Simulation summary

P63/mmc WSe2(0001) on P63mc CdS(0001)A was studied in r2SCAN+rVV10, where its work of separation W_sep equals 0.22 J m⁻², its shortest nearest-neighbor distance across the interface equals 3.19 angstrom and its interface dipole potential step ΔV equals 0.03 eV.
the SrGa4(112) (I4/mmm)/iron palladium (001) (P4/mmm) interface was studied in r2SCAN+rVV10, where its work of separation W_sep equals 2.71 J m⁻², its shortest nearest-neighbor distance across the interface equals 2.50 angstrom and its interfacial contact potential equals -0.59 eV.
the niobium(110) (Im-3m)/yttrium orthosilicate (20-1) (C2/c) interface was studied in r2SCAN+rVV10 (remark: this method failed a lab check: work of separation), where its work of separation W_sep equals 1.66 J m⁻².
Within r2SCAN+rVV10, the iron rhodium (110) (Pm-3m)/magnesium aluminate (110) (Fd-3m) interface (remark: this method failed a lab check: work of separation) is found to have a work of separation W_sep of 1.49 J m⁻².
Within r2SCAN+rVV10, the tungsten carbide (10-10) (P-6m2)/copper tantalum telluride (110) (P-43m) interface (remark: this method failed a lab check: work of separation) is found to have a work of separation W_sep of 1.01 J m⁻².
Within r2SCAN+rVV10, the magnesium germanium nitride (010) (Pna2_1)/bismuth niobate (010) (Pnna) interface is found to have a work of separation W_sep of 1.28 J m⁻², a shortest nearest-neighbor distance across the interface of 1.92 angstrom and an interface dipole potential step ΔV of 1.73 eV.
C2/m As2Te3(201) on P63cm YInO3(10-10) was studied in r2SCAN+rVV10, where its work of separation W_sep equals 0.34 J m⁻², its shortest nearest-neighbor distance across the interface equals 2.70 angstrom and its interface dipole potential step ΔV equals 0.02 eV.
the potassium(110)/Si-terminated ruthenium monosilicide (111) interface was studied in r2SCAN+rVV10, where its work of separation W_sep equals 1.29 J m⁻², its work of adhesion W_ad (at most 2γ_metal) equals 0.26 J m⁻², its equilibrium contact angle equals 0 deg and its equilibrium interface separation d_eq equals 2.31 angstrom.